Calculated properties

compound & space group & system & functional & remark & heat of formation [eV/atom] \\
\hline
IrCo3Ag & R3m & - & BEEF-vdW & - & 0.2 \\
Hf6RhGa2 & P-62m & - & r2SCAN & - & -0.5 \\
Cu10AlIn & P-62m & - & PBEsol & - & -0.1 \\
CoNi7B4 & Amm2 & - & SevenNet-0 (machine-learned potential) & - & -0.3 \\
Ta5WMo4 & P4/mmm & - & HSE06 & - & -0.2 \\
NbWMoS6 & P3m1 & - & HSE06 & doubtful: it includes the strain energy of another functional's geometry & -1.0 \\
Cs2PbF2Br4 & C2/m & - & r2SCAN & - & -1.8 \\
Mg2BiPO6 & Cmcm & - & PBEsol & - & -2.4 \\
BaTiAs2O8 & P-3 & - & optB86b-vdW & - & -2.2 \\
PtAg2CuAl4 & P3m1 & - & TPSS & doubtful: it includes the strain energy of another functional's geometry & -0.3 \\
Pt10AlGaAs2 & I4/mmm & - & SCAN & doubtful: it includes the strain energy of another functional's geometry & -0.5 \\
TiReSe4 & P2/m & - & PET-OMat-S (machine-learned potential) & doubtful: it includes the strain energy of another functional's geometry & -0.6 \\
Ba2ScBiSn2O9 & Cmmm & - & r2SCAN & - & -2.4 \\
Ir3Ag2Cu2 & I4mm & - & TPSS & doubtful: it includes the strain energy of another functional's geometry & 0.2 \\
SrRu2Se6 & P-31m & - & LAK & - & -0.5 \\
BaRu2BiP & I4mm & - & HSE06 & - & -0.7 \\
LiCo3C & Pm-3m & - & PBEsol & - & 0.0 \\
NaBaZnSb & F-43m & - & HSE06 & - & -0.5 \\
CsMg4SbAs2 & P4/mmm & - & MACE-MPA-0+D3(BJ) (machine-learned potential) & - & -0.6 \\
LuZnSn2 & P4/nmm & - & HSE06 & - & -0.4 \\
Ca10N4SeS3 & P1 & - & PBEsol & - & -1.4 \\
Pb3SSeTe & P3m1 & - & WC & - & -0.5 \\
K2BaCd2S4 & C2/m & - & HSE06 & - & -1.2 \\
Co2Ag & I4/mcm & - & PBEsol & - & 0.8 \\
La4AgAuPb4 & Cm & - & BEEF-vdW & doubtful: it includes the strain energy of another functional's geometry & -0.5 \\
C6H8O4 & P-1 & - & r²SCAN+rVV10 & - & -0.5 \\
TlInCdGeSe4 & I222 & - & PET-MAD-S 1.6 (machine-learned potential) & - & -0.5 \\
Sc2GeSe4 & Fd-3m & - & SevenNet-0 (machine-learned potential) & - & -1.2 \\
Mg4Cu2S5O & C2/m & - & SOGGA & doubtful: it includes the strain energy of another functional's geometry & -0.9 \\
Be2Ge2PSbAs2 & Pm & P1 order with 50% unlike pairs & r2SCAN & - & -0.1 \\
TaWIrCo5 & Amm2 & - & PET-OMat-S (machine-learned potential) & - & -0.2 \\
Rb2Hg3Sn2S8 & P-1 & - & PET-MAD-S 1.6 (machine-learned potential) & - & -0.7 \\